Ag4Ga4SSe7 (Pm) | rev-vdW-DF2 | mean distance from the Ag site to its 4 nearest neighbours: 2.615 Å